Formula & System & Functional & Calculated Eg [eV] \\
\hline
ZrTaSnSe6 & sheet & r2SCAN meta-GGA & 0.00 \\